| crystal | space group | case | functional | remark | surface energy [J/m2] |
|---|---|---|---|---|---|
| triiron boride(010) slab | Pnma, no. 62 | thickness t = 13.0 Å | DFT-PBEsol | - | 3.35 |
| Mn2FeCo(100) slab | I4/mmm, no. 139 | thickness t = 5.2 Å | MEAM (force field) | - | 1.97 |
| Ni3Fe(11-20) slab | R-3m, no. 166 | thickness t = 6.2 Å | hybrid DFT (HSE06) | doubtful: it includes the strain energy of another functional's geometry | 1.54 |
| Ca2RhAl3 | P63/mmc | (10-10) surface, 9.6 Å film | HSE12s | doubtful: it includes the strain energy of another functional's geometry | 0.92 |
| TaPt(001) slab | Pmma, no. 51 | thickness t = 5.0 Å | DFT (r2SCAN) | - | 2.41 |
| Hf4InC2As(11-20) slab | P-6m2, no. 187 | thickness t = 6.7 Å | DFT (r2SCAN) | - | 2.18 |
| dihafnium nitride(010) slab | Pnnm, no. 58 | thickness t = 8.2 Å | PET-OMat-S (machine-learned potential) | - | 2.09 |
| CdSiPAs(010) slab | Cc, no. 9 | thickness t = 12.2 Å | SCAN+rVV10 | doubtful: it includes the strain energy of another functional's geometry | 0.84 |
| Hf2Nb2CN3(110) slab | P2/m, no. 10 | thickness t = 5.3 Å | hybrid DFT (HSE06) | doubtful: it includes the strain energy of another functional's geometry | 2.01 |
| L12 PdCu3(311) slab | Pm-3m, no. 221 | thickness t = 4.4 Å | hybrid DFT (HSE06) | doubtful: it includes the strain energy of another functional's geometry | 1.56 |
| WSi(101) slab | P4/nmm, no. 129 | thickness t = 11.0 Å | PET-OMat-S (machine-learned potential) | - | 2.57 |
| Sc5Ru4In | P4/mmm | (110) surface, 9.1 Å film | DFT (r2SCAN) | - | 1.85 |
| Rh2In5(001) slab | C2/m, no. 12 | thickness t = 14.3 Å | DFT (LDA) | doubtful: it includes the strain energy of another functional's geometry | 1.19 |
| CePdSb(11-20) slab | P6_3/mmc, no. 194 | thickness t = 9.1 Å | DFT-PBEsol | - | 1.19 |
| Ra2PdO3(001) slab | Immm, no. 71 | thickness t = 20.2 Å | PET-MAD-S 1.6 (machine-learned potential) | - | 0.40 |
| Na4AgCl5 | R-3m | (11-20) surface, 4.0 Å film | hybrid DFT (HSE06) | doubtful: it includes the strain energy of another functional's geometry | 0.27 |
| Ba4SiCl4(001) slab | C2/m, no. 12 | thickness t = 9.7 Å | DFT (r2SCAN) | - | 0.13 |
| YCuOSe | P4/nmm | (100) surface, 9.6 Å film | mBEEF | doubtful: it includes the strain energy of another functional's geometry | 0.82 |
| CdHfF6(001) slab | Fm-3m, no. 225 | thickness t = 8.4 Å | hybrid DFT (HSE06) | - | 0.27 |
| TiAu3Zn2(110) slab | P4/mmm, no. 123 | thickness t = 8.6 Å | DFT (r2SCAN) | - | 1.15 |
| Rh2Pt3(110) slab | I4/mmm, no. 139 | thickness t = 3.9 Å | BEEF-vdW | doubtful: it includes the strain energy of another functional's geometry | 1.99 |
| Ti2SnN(11-20) slab | R3m, no. 160 | thickness t = 7.7 Å | DFT (LDA) | doubtful: it includes the strain energy of another functional's geometry | 1.86 |
| PtCuAl(110) slab | F-43m, no. 216 | thickness t = 10.2 Å | PET-OMat-S (machine-learned potential) | - | 1.13 |
| Mg2In3(0001) slab | R-3m, no. 166 | thickness t = 12.2 Å | PET-MAD-S 1.6 (machine-learned potential) | - | 0.47 |